Simulation summary

## SnGeSi₄O₁₂ [C2]
PBEsol results
lattice constant a: 8.880 Å
lattice constant b: 4.903 Å
lattice constant c: 11.23 Å
density: 3.366 g/cm³
mean distance to the nearest neighbour: 1.652 Å
β of the conventional cell: 90.57 °

## InGa3Se2S2 [P3m1]
r2SCAN+D4 results
hole mass (harmonic mean over directions): 0.399 m_e
shear modulus (Hill average): 18.89 GPa
Young's modulus (Hill average): 47.09 GPa
elastic constant C11: 99.83 GPa
elastic constant C12: 27.73 GPa

## GaAs [F4̄3m], using the GaP cell parameters
PBEsol results
mean electronic relative permittivity: 11.91
long-wavelength refractive index (mean over directions): 3.452
birefringence (extraordinary less ordinary index): 0.000
measured: unstrained GaAs (F-43m): electronic permittivity = 10.88 (300 K); unstrained GaAs (zincblende, F-43m): refractive index = 3.3 (300 K)

## AlCuPt₂ [P4/mmm], biaxially strained by +0.5% in the (100) plane
PBE results
density of states within about 0.2 eV of the Fermi level: 0.202 states/eV per atom
mean Fermi velocity: 5.788 10⁵ m/s
energy relative to the unstrained cell: 0.581 meV/atom
mean in-plane stress, positive in tension: 1.369 GPa

## SnO [Cmce]
rev-vdW-DF2 results
mean electron mass: 0.30 electron masses

## ordered Mg₀.₃₇₅Cd₀.₆₂₅ [P3m1], +3% strain along the [11̄00] axis, no transverse cell relaxation
PBEsol results
theoretical band gap: 0.0 eV

## WTiLi₂O₆ [P4/m]
PBE results
remark: doubtful: it includes the strain energy of another functional's geometry
energy of formation: -2.4 eV per atom

## CdCrMnO4 [C2/c]
AM05 results
largest spin moment on one atom: 3.555 μB